Computed values

When Na$_3$Cr$_2$MoO$_6$ (C2/m, #12) is calculated with r²SCAN, the computed minimum direct energy gap is 2.53 eV.

We ran r2SCAN+rVV10 on LiBr (F-43m) and found that its computed minimum direct energy gap is 5.61 eV. Measurements on LiBr (rock salt, Fm-3m) find a band gap of 7.6 eV (mostly low-temperature values).

When Se6I2 (C2) is calculated with r2SCAN+rVV10, the computed minimum direct energy gap is 1.21 eV.

We ran r2SCAN+U on VBr$_2$ (Fd$\bar{3}$m, #227) and found that its computed minimum direct energy gap is 3.01 eV.

When KRu(CO3)2 (R-3) is calculated with r²SCAN, the computed minimum direct energy gap is 0.81 eV.

We ran HSE06 on CsPb$_2$ScO$_6$ (P$\bar{3}$1m, #162) and found that its computed minimum direct energy gap is 3.12 eV.

When PtSnTe (P2$_1$3, #198) is calculated with HSE06, the computed minimum direct energy gap is 0.53 eV.

We ran HSE06 on YBiTeI (R-3m) and found that its computed minimum direct energy gap is 1.13 eV.